Computed values

| Formula | Space group | Functional | Debye temperature (elastic) [K] |
|---|---|---|---|
| K3H2F | I4/mmm | HSE06 | 320.1 |
| Y2CuSn | P4/mmm | HSE06 | 270.2 |
| BaSnS3 | C2/m | PBEsol | 222.7 |
| W3TiCN3 | Amm2 | PBEsol | 656.6 |
| Ti2ZnIn | P4/mmm | HSEsol | 391.8 |
| Rb3FrBr4 | Cmmm | PBEsol | 121.9 |
| Ba3OSe2 | P-3m1 | PBEsol | 200.9 |
| BeAg2TiSe4 | I-42m | PBEsol | 172.7 |
| AlMg2AgS4 | I-42m | PBEsol | 306.9 |
| AlInPSb | P222_1 | PET-MAD-S 1.6 (machine-learned potential) | 277.7 |
| Zn2Cd2Be3S7 | R3m | PBEsol | 368.4 |
| NaRb5O2Te | P4/mmm | HISS | 155.0 |